KAg2SbSe4 [I-42m, tetragonal] | DFT (PBEsol) | cell parameter a: 7.012 Å | c lattice constant: 9.150 Å | density: 5.112 g/cm³ | average distance from each atom to its closest neighbor: 2.641 Å
Nb3Ge2Sn [P3m1, trigonal] | PET-OMat-S (machine-learned potential) | softest optical mode frequency at q = 0 (negative if unstable): 27.25 cm⁻¹
Mg2LaBiO6 (magnesium lanthanum bismuth oxide) [R-3, rhombohedral] | DFT (PBEsol) | bulk modulus: 126 GPa
NaLiAg2HfS4 [P-42m, tetragonal], +2% biaxial strain in the (001) plane, other dimensions held | GW (G₀W₀@r2SCAN) | calculated smallest direct gap: 3.811 eV